| Crystal | Case | Functional | Remark | Activation energy of diffusion [eV] |
|---|---|---|---|---|
| additional Cl atom in a-Ti35Si22N43 | in one cell, at the highest saddle of the easiest endless path, with nearby atoms Ti 2.37, Ti 2.38, N 2.42, N 2.42, Ti 2.44, N 2.49, Ti 2.55 Å away, without zero-point energy | RPBE on rescaled r²SCAN geometries | not checked against measurements; a site's energy may be too low, if the glass itself settled; a most stable site has a host atom moved to another place, and a lower one may have been missed; for H in metallic glasses such barriers are mostly above the measured ones; a learned potential made the glass | 3.85 |
| an extra O atom in amorphous VN | begun with parallel moments, in one cell, at the highest saddle of the easiest endless path, with nearby atoms V 1.85, V 1.94, V 1.98, V 2.13, V 2.17 Å away, without zero-point energy | RPBE on rescaled PBEsol geometries | not checked against measurements; a most stable site has a host atom moved to another place, and a lower one may have been missed; for H in metallic glasses such barriers are mostly above the measured ones; a learned potential made the glass | 3.09 |
| additional C atom in a-MoN | ensemble average over cells, no zero-point contribution | RPBE on rescaled r²SCAN geometries | not checked against measurements; a most stable site has a host atom moved to another place, and a lower one may have been missed; the glass itself settled at a saddle, which makes this unsure; leaves out a cell with no converged saddle; for H in metallic glasses such barriers are mostly above the measured ones; a learned potential made the glass | 2.99 |
| additional F atom in a-Ti37Al27C36 | in one cell, at the highest saddle of the easiest endless path, with nearby atoms Al 1.73, Ti 2.01, Al 2.54 Å away, without zero-point energy | RPBE on rescaled r²SCAN geometries | not checked against measurements; a site's energy may be too low, if the glass itself settled; a cell of the glass isn't fully settled; the settled glass's own saddles weren't calculated, which makes the barrier unsure; a most stable site has a host atom moved to another place, and a lower one may have been missed; for H in metallic glasses such barriers are mostly above the measured ones; a learned potential made the glass | 1.59 |
| additional N atom in a-TaC | one supercell, rate-limiting saddle of the lowest-barrier percolating path, C at 1.46 Å and Ta at 1.93, 1.96 and 2.46 Å nearby, without ZPE | RPBE on rescaled r²SCAN geometries | not checked against measurements; a site's energy may be too low, if the glass itself settled; a most stable site has a host atom moved to another place, and a lower one may have been missed; for H in metallic glasses such barriers are mostly above the measured ones; a learned potential made the glass | 3.69 |
| additional F atom in a-Ru37Ta37N26 | ensemble average over cells, no zero-point contribution | PBEsol on rescaled r²SCAN geometries | not checked against measurements; a most stable site has a host atom moved to another place, and a lower one may have been missed; for H in metallic glasses such barriers are mostly above the measured ones; a learned potential made the glass | 2.80 |
| additional Cl atom in a-Ru72B28 | ensemble average over cells, no zero-point contribution | PBEsol on rescaled r²SCAN geometries | not checked against measurements; a most stable site has a host atom moved to another place, and a lower one may have been missed; one hop may have a higher saddle; leaves out a cell with no converged saddle; for H in metallic glasses such barriers are mostly above the measured ones; a learned potential made the glass | 2.53 |
| additional B atom in a-Ta4N5 | ensemble average over cells, no zero-point contribution | r2SCAN meta-GGA | not checked against measurements; a most stable site has a host atom moved to another place, and a lower one may have been missed; the chain of hops may not join up in DFT; for H in metallic glasses such barriers are mostly above the measured ones; a learned potential made the glass | 3.03 |
| additional N atom in a-Ru50Ta50 | in one cell, at the highest saddle of the easiest endless path, with nearby atoms Ta 2.01, Ru 2.02, Ta 2.03, Ta 2.31 Å away, without zero-point energy | r2SCAN meta-GGA | not checked against measurements; a most stable site has a host atom moved to another place, and a lower one may have been missed; for H in metallic glasses such barriers are mostly above the measured ones; a learned potential made the glass | 1.94 |
| additional S atom in a-TiSi | in one cell, at the highest saddle of the easiest endless path, with nearby atoms Ti 2.26, Si 2.29, Ti 2.33, Ti 2.39, Ti 2.51, Ti 2.83 Å away, without zero-point energy | RPBE on rescaled r²SCAN geometries | not checked against measurements; a site's energy may be too low, if the glass itself settled; a most stable site has a host atom moved to another place, and a lower one may have been missed; for H in metallic glasses such barriers are mostly above the measured ones; a learned potential made the glass | 2.58 |